Computed values

## RbBrCl2 (space group R-3m)
HSE results
unit-cell parameter a: 6.177 Å
length of lattice vector c: 11.70 Å
D_calc: 3.045 g cm⁻³
mean nearest-neighbour (NN) spacing: 2.653 Å
d_min(Br–first shell): 2.381 Å
longest Br–X distance (X = first-shell neighbor): 2.381 Å

## wolframite-type VInO₄, biaxial ε_∥ = +1.6%, (001) plane
GGA-PBEsol results
computed E_g^dir: 1.628 eV

## SnZnMg₂O₄ (space group C2/m)
DFT-LDA results
remark: doubtful: it relaxed to a cell whose proportions differ from the given one's by over 8%
m_e*: 0.62 m_e

## AlLiS₂ (space group I4̄2d)
PET-OMat-S (machine-learned potential) results
lowest zone-center optical phonon frequency (negative if imaginary): 134.2 cm-1

## CoTa (space group Pm3̄m), biaxial ε_∥ = -1%, (001) plane
r²SCAN results
remark: not the ground state
magnetic moment: 0.92 μB per atom

## Mn4GaAl3 (space group Pmmm), spins ferromagnetic
MVS results
magnetic moment: 1.55 μB per atom

## Ga₆N₂P₃As (space group P3m1), [11̄00]–[0001] shear strain: +3%
PET-OMAD-S (machine-learned potential) results
strain energy per atom: 2.127 meV atom⁻¹
shear stress τ: 1.259 GPa

## SnBi2Se2Te2 (space group I-4m2)
r²SCAN results
formation energy: -0.20 eV atom⁻¹

## hcp Ni (space group P6₃/mmc), [0001]–[11̄00] shear strain: +1.5%
GGA-PBEsol results
magnetic moment: 0.67 μB per atom
expt.: unstrained Ni (Fm-3m): saturation moment per atom 0.606 μB (at absolute zero)

## Y₂BaN₂ (space group I4/mmm)
DFT-LDA results
V/N: 20.9 Å³/atom

## PtMn₃ (space group Pm3̄n), magnetic configuration: parallel
BLYP results
magnetic moment: 0.47 μB per atom

## C₆H₆In₂Cl₂Se₄ (space group P1̄), P = 1 GPa
r²SCAN+D3(BJ) results
V/N: 16.6 Å³/atom